Simulation summary

crystal	space group	case	theory	remark	result
4H-SiC	P6₃mc	Tiᵢ, total magnetic moment 0 μB for q = +4 and 1 μB for q = +3	r²SCAN	an unsure charge correction; one charge would lose its carrier to a band; this method missed its lab check	(4+/3+) level relative to the valence band maximum -0.05 eV; (4+/3+) level's depth below the conduction band minimum 2.65 eV
monoclinic HfO2	P21/c	Na on Hf's site	r²SCAN with HSE06 band edges + a polaron self-interaction correction	a charge may not be stable; the host's gap may be too narrow; the carriers probably lie mostly on the host's atoms	(2-/3-) level relative to the valence band maximum 1.65 eV; (2-/3-) level's depth below the conduction band minimum 4.03 eV